Calculated properties

At the DFT-r2SCAN level, Ca2IrGaO6 (space group C2/m) shows a distance from iridium to the closest atom in its first coordination shell of 1.971 Å and a distance from iridium to the furthest atom in its first coordination sphere of 1.984 Å.